Computed values

N2O* → N2* + O* on Ru(0001) at a precoverage of 1.3 COD per nm², 1.59 nm² cell, cod: 1,5-cyclooctadiene
functional: rev-vdW-DF2
breaking N-O bond distance at the TS: 1.68 angstrom
modulus of the imaginary harmonic frequency of the transition structure on a rigid slab: 437 cm^-1
net QTAIM charge on the adsorbate in the transition state: -1.32 e
ZPE(TS) − ZPE(reactant state): -0.03 eV